* ScGeSe3 (space group R-3): r2SCAN (remark: or more) electron mass in the heaviest direction 50 mₑ